Formula  Space group  Functional  Result  lab value
cubic antiperovskite Ca3SnO  -  r2SCANh  theoretical least direct gap 0.49 eV; density 3.79 g/cm³; energy above competing phases -58 meV/atom  -
calcite-type GaBO3  -  HSE06  theoretical least direct gap 6.21 eV; theoretical band gap with spin-orbit coupling 6.20 eV  -
HfMoO4  Cmmm  HSE06  theoretical least direct gap 1.15 eV  -
Sr2Pb2CuFeO6  Pmc2_1, No. 26  r2SCAN+U  theoretical least direct gap 1.94 eV  -
ordered BaHf0.5Ti0.5O3  P4mm, No. 99  HSE06  theoretical least direct gap 4.09 eV; theoretical band gap with spin-orbit coupling 4.05 eV  BaHf0.5Ti0.5O3 (alloy, amorphous): optical gap 4.6 eV (film, direct allowed transition fit, spectroscopic ellipsometry)
HfGe2O6  Pbcn, No. 60  HSEsol  theoretical least direct gap 5.14 eV; theoretical band gap with spin-orbit coupling 5.14 eV; density 8.06 g/cm³; energy above competing phases 35 meV/atom  -
Zn4BeS5  I-4m2, No. 119  HSE06  theoretical least direct gap 3.67 eV; density 3.81 g/cm³; energy above competing phases 27 meV/atom  -
Cs2LiScCl6  Fm-3m, No. 225  HSE06  theoretical least direct gap 5.38 eV  -